Simulation summary

* Ga2MgNi2Y(10-10) surface (P-3m1, No. 164), 10.8-Å-thick slab: DFT (PBEsol) calculated band gap 0.0 eV
* Pt5Ni (P-62m), (10-10) surface, 8.1 Å film: HISS calculated band gap 0.0 eV
* BaPPd(11-20) surface (P6_3/mmc, No. 194), 10.4-Å-thick slab: DFT (r2SCAN) calculated band gap 0.0 eV
* Al2Mo(001) surface (Cmcm, No. 63), 7.3-Å-thick slab: SCAN+rVV10 calculated band gap 0.0 eV [experiment: bulk Al2Mo (phase not stated): band gap = 0 eV (metallic, no gap)]
* GaSn2Y6(10-10) surface (P-62m, No. 189), 21.3-Å-thick slab: r2SCAN+SOC calculated band gap 0.0 eV
* As2Bi3Ca3PS3 (Cm, No. 8): CAM-B3LYP calculated band gap 3.8 eV
* Na2ZrTeO6 (R-3), (11-20) surface, 8.3 Å film: DFT (PBEsol) calculated band gap 1.9 eV
* AlGa3Ni8Sc2Ti2 (Cm, No. 8): hybrid DFT (HSE06) calculated band gap 0.0 eV
* orthorhombic SSn (Pnma, No. 62): hybrid DFT (HSE06) calculated band gap 1.2 eV [experiment: band gap = 1.1 eV (orthorhombic, approximate)]
* Co3Ni2Si5(110) surface (P4/mmm, No. 123), 3.9-Å-thick slab: hybrid DFT (HSE06) calculated band gap 0.0 eV
* AsSn(10-10) surface (P6_3/mmc, No. 194), 3.4-Å-thick slab: PBEsol+D3(BJ) calculated band gap 0.0 eV
* AsKRb2(11-20) surface (P6_3/mmc, No. 194), 14.6-Å-thick slab: hybrid DFT (HSE06) calculated band gap 0.3 eV